DFT results

Ba2HFCl2 (P-4m2) by PET-MAD-S 1.6 (machine-learned potential) => energy relative to the composition-weighted average of BaFCl and BaHCl in their P4/nmm forms -3.195 meV/atom